Computed values

According to LAK on r2SCAN geometries, a Zn atom (bonded to 4 O; 3.96 Å from the defect) at an O vacancy holding one H (charge +1; as H on metal; the missing O was bonded to 2 In and 1 Ga; nearest metals Ga at 1.7 Å, In at 2.4 Å, In at 2.6 Å, In at 3.3 Å and In at 3.6 Å) in amorphous In-Ga-Zn-O (In:Ga:Zn = 4:1:1) (remark: such values missed their lab check; a learned potential made the glass) has a ⁶⁷Zn quadrupolar coupling constant C_Q of 9.3 MHz.
According to HSE06 on r2SCAN geometries, a Zn atom (neighbours O at 1.94, 2.01 and 2.05 Å; H at 1.64 Å; nearest metal In at 3.10 Å; 1.64 Å from the defect) at an O vacancy with one H 4.0 Å away (charge -1; as H on metal; the missing O was bonded to 2 In and 2 Zn; the metals nearest to the vacant site are Ga at 1.6 Å, In at 1.6 Å, Zn at 2.1 Å, Ga at 3.2 Å and Zn at 3.4 Å) in amorphous In-Ga-Zn oxide (In:Ga:Zn = 3:1:1) (remark: such values missed their lab check; a learned potential made the glass; it may ionize in a larger cell; metals trap two of the electrons, and in HSE06 such forms are almost never as stable as charge +1; the sign means little, as η is near 1) has a ⁶⁷Zn quadrupolar coupling constant C_Q of 19.1 MHz and an asymmetry parameter η of the electric field gradient tensor of 0.98.